Computed values

Crystal  Symmetry  Functional  Remark  Total magnetic moment per atom [μ_B/atom]
NbTi4C4N  #12  r2SCAN meta-GGA  -  0.00
Al16Sr7LiSi16O64  #1  DFT (PBEsol)  -  0.00
AlSmSrO4  #63  r2SCAN meta-GGA  4f moments left out  0.00
V7NiCu8O32  #8  r²SCAN+U+rVV10  -  0.00
AsTeSe4  C2/m  r²SCAN+D4  -  0.00
Bi4Te5S  #12  r²SCAN+rVV10  -  0.00
W4Na3O12  #204  r2SCAN meta-GGA  -  0.00
Y3Pt2Ge3  Cmcm  r2SCAN meta-GGA  -  0.00
GaAlS3  Cc  HSE06 hybrid DFT  -  0.00
SnGa4Sb2Se  #121  HSE06 hybrid DFT  -  0.00
WV2TiSb4O20  #3  r²SCAN+rVV10  -  0.00
Ti2Mg2O5Cl2  #139  r²SCAN+rVV10  -  0.00
Pd5Sr  #191  DFT (PBEsol)  -  0.00
U3NaO8  #189  r2SCAN meta-GGA  -  0.00
Ga2GeS4  #12  r2SCAN meta-GGA  -  0.00
Pd3Ge4  R-3m  r2SCAN meta-GGA  -  0.00
Nb2ScO6  #14  r2SCAN meta-GGA  the magnetic order is undecided  0.10
GdDy3Ni4  Pm  r2SCAN meta-GGA  4f moments left out; the magnetic order is undecided  0.94
YBi3O6  R-3  r2SCAN meta-GGA  -  0.00
In3Y5  #193  r²SCAN+rVV10  the magnetic order is undecided  0.00
WC-type VN  -  r2SCAN meta-GGA  -  0.00
Ga5Ca  #191  DFT-LDA  -  0.00
LiMoN2  P63/mmc  r2SCAN meta-GGA  the magnetic order is undecided  0.07
Nb2Se3  P21/m  r2SCAN meta-GGA  -  0.00
B2AsP  #122  r2SCAN meta-GGA  -  0.00
SnVRh2  #139  r2SCAN meta-GGA  the magnetic order is undecided  0.47
MoW16Sc15N48  #1  r²SCANh  the magnetic order is undecided  0.04
BeZnSn2As4  I-4  r²SCAN+rVV10  -  0.00
CrSc3O6  #148  r²SCAN+U  the magnetic order is undecided  0.30
Ga2TlHo6  #71  r2SCAN meta-GGA  4f moments left out  0.00
CsAs3O8  #15  r²SCAN+rVV10  -  0.00
wolframite-type WMgO4  -  r²SCAN+rVV10  -  0.00